DFT results

compound, space group, system, method, remark, E_form [eV per atom]
Sc₃CoGa₃Ge₂, "P6̄2m, #189", -, PBEsol, -, -0.74
Ca2LiZn3Al4, P-4m2, -, MACE-MPA-0 (machine-learned potential), -, -0.22
W₃ZrS₆Te₂, "Imm2, #44", -, HSE06+D3(BJ), -, -0.88
InAl3PAs3, Pmm2, -, HSE06, -, -0.57
Ti₆ZnBi₂, "P6̄2m, #189", -, AM05, doubtful: it includes the strain energy of another functional's geometry, -0.18
MgCdTeSe, P4/mmm, -, PBEsol, -, -0.64
BeZnSi₂As₄, "P1, #1", -, HSE06, -, -0.29
VWZn, "P3m1, #156", -, PBEsol, -, 0.15
Hf₂Zr₂CrN₅, "Immm, #71", moments aligned ferromagnetically, PBEsol, -, -1.65
Cd₂PtSSe₂, "P3̄m1, #164", -, PBEsol, -, -0.34
Zr2PdCu3Al2, P3m1, -, r2SCAN+rVV10, -, -0.50
In₆PAs₅, "R3, #146", -, r2SCAN, -, -0.38